Crystal  Space group  Theory  Result
hexagonal MnZrGe  P-62m, No. 189  r²SCAN + spin-orbit coupling  magneto-crystalline anisotropy energy density K_MCA -0.45 MJ/m³; MAE -0.14 meV per magnetic atom; spin magnetization μ₀M 0.65 T
monoclinic TiSrGeO5  P2_1/c, No. 14  DFT-r2SCAN  2p-projected electron count per O site in the occupied bands 5.0; occupied O 2p band center relative to the valence band maximum -2.00 eV